Calculated properties

Within HSE06 hybrid DFT, a nearest-neighbor N<sub>O</sub>–Ca<sub>Hf</sub> pair in monoclinic HfO<sub>2</sub> (remark: the host may rearrange around Ca_Hf(0); the host may rearrange around N_O(+3)) is found to have a binding energy (positive if they attract) (Ca_Hf(0) + N_O(+3) → Ca_Hf–N_O(+3)) of 2.47 eV.